Simulation summary

r²SCAN+rVV10 gives diffusion of the Ni self-interstitial along the coincidence interface of Pnma NiSi(010) with two sheets of graphene (matched at 4:21 surface cells, rotated by 12.6°, graphene strained by 2.4% and 1%) (remark: the same calculation in r2SCAN missed its lab check; an idealized interface) a defect segregation energy with respect to bulk NiSi (negative = bound) of -1.29 eV.
DFT (PBEsol) predicts that diffusion of the Si self-interstitial along the (110) twin boundary in MnP-type NiSi (remark: not checked against measurements; the defect's lowest form includes an antisite, and might come apart) has a defect segregation energy with respect to bulk NiSi (negative = bound) of -0.56 eV.